| Crystal | Space group | Case | Functional | Result |
|---|---|---|---|---|
| half-Heusler LuPtBi | F-43m | - | LAK | volume 25 Å³ per atom |
| CsPbCl2Br perovskite | P4/mmm | (100)-plane biaxial strain: +2.4% | DFT-PBE | volume 41 Å³ per atom |
| SrAu2 | P6/mmm | (0001)-plane biaxial strain: -0.5% | PET-OMAD-S (machine-learned potential) | lowest Γ-point phonon frequency excluding acoustic modes (imaginary reported as negative) 58.00 cm^-1 |
| Ce2GaSb4As | I4mm | - | PET-OMat-S (machine-learned potential) | Hill-averaged shear modulus GH 21.25 GPa; Young's modulus (Voigt–Reuss–Hill average) 57.11 GPa; C11 84.25 GPa; C12 63.42 GPa; C13 42.99 GPa; C33 83.83 GPa |